{"formula": "Ru(0001) with 4.0 O per nm² on its terrace", "case": "etch step *RuO + *O → RuO2(g) (the Ru is an adatom, and takes O from the terrace), 1.01 nm² cell", "xc": "RPBE//r2SCAN+rVV10", "remark": "not checked against measurements; a structure isn't fully relaxed; its electronic state is in doubt; the open-shell product is less sure", "overall barrier including desorption (largest rise from any state to a later one) [eV]": 3.15}
{"formula": "bare monoclinic HfO2(-111)", "case": "etch step *Hf + *OH + HF(g) → *Hf-F + H2O(g) (HF turning OH into H2O; once the site has reacted with 1 HF), 1.31 nm² cell", "xc": "ωB97M-V//r2SCAN+rVV10", "remark": "not checked against measurements; no saddle was found; the barrier from the intact adsorbed state is unknown", "overall barrier including desorption (largest rise from any state to a later one) [eV]": 0.70}
{"formula": "low-cristobalite SiO₂(101) with 4.9 single silanol groups per square nanometre", "case": "reaction O-H* + Sn(NMe2)4 → O-Sn(NMe2)3* + HNMe2 (first ligand exchange), A = 1.63 nm² per surface cell", "xc": "HSE06-D3(BJ)//r2SCAN+rVV10", "remark": "r2SCAN+rVV10 missed its lab check on barriers; no saddle was found; the barrier from the intact adsorbed state is unknown", "overall energy barrier including desorption (largest rise from any state to a later one) [eV]": 0.50}
{"formula": "out-diffusion of hydrogen at the (111) face of rhodium", "case": "weakest-bound H_ads of 8 per cell (14.2 atoms nm⁻²), starting 2.15–4.3 Å below the surface and ending in the first 2.15 Å below it, both at minimum-energy sites, coadsorbates staying on the surface", "xc": "r2SCAN+rVV10 on rescaled rev-vdW-DF2 geometries", "remark": "not checked against measurements; the slab may have a lower magnetic state", "ZPE-uncorrected overall barrier [eV]": 0.41}